Cu3 O5 Sr2 [#65], -1.6% uniaxial deformation along [100] by r2SCAN -> near-Fermi-level density of states (DOS, window half-width ≈ 0.2 eV) 0.304 states/eV per atom, E_strained − E_unstrained 2.108 meV per atom, applied uniaxial stress (σ > 0 for tension) -3.138 GPa
Nb1 Se1 Te1, two-dimensional structure by PBEsol -> near-Fermi-level density of states (DOS, window half-width ≈ 0.2 eV) 1.040 states/eV per atom, in-plane ⟨Y_2D⟩ 70.95 N/m
Nb1 S6 Sn2 [#162] by rev-vdW-DF2 -> near-Fermi-level density of states (DOS, window half-width ≈ 0.2 eV) 0.261 states/eV per atom
Ga4 Sn1 Sr2 Zn3 [#115] by PBEsol -> near-Fermi-level density of states (DOS, window half-width ≈ 0.2 eV) 0.344 states/eV per atom
Ag2 Al1 Cu1 [#123], constrained to the Ni2CuAl lattice by r2SCAN -> near-Fermi-level density of states (DOS, window half-width ≈ 0.2 eV) 0.231 states/eV per atom, average electron speed at the Fermi level 12.36 10⁵ m/s, shear modulus (VRH average) 97.58 GPa, Young's modulus (Voigt–Reuss–Hill average) 273.2 GPa, elastic stiffness constant C11 568.0 GPa, elastic stiffness constant C12 371.6 GPa
As4 Ca2 Ir3 [#99] by HSE06 -> near-Fermi-level density of states (DOS, window half-width ≈ 0.2 eV) 0.264 states/eV per atom
CuAl2GeO6 [P-3m1] by rev-vdW-DF2 -> near-Fermi-level density of states (DOS, window half-width ≈ 0.2 eV) 0.331 states/eV per atom, degree of spin polarisation around E_F -93.03 %, largest atomic spin magnetic moment 0.683 μ_B
Cu1 Ga1 La1 [#194] by r2SCAN (remark: doubtful: it relaxed to a cell whose proportions differ from the given one's by over 8%) -> near-Fermi-level density of states (DOS, window half-width ≈ 0.2 eV) 1.060 states/eV per atom, shear modulus (VRH average) 16.77 GPa, Young's modulus (Voigt–Reuss–Hill average) 46.54 GPa, elastic stiffness constant C11 108.9 GPa, elastic stiffness constant C12 62.10 GPa, elastic stiffness constant C13 59.70 GPa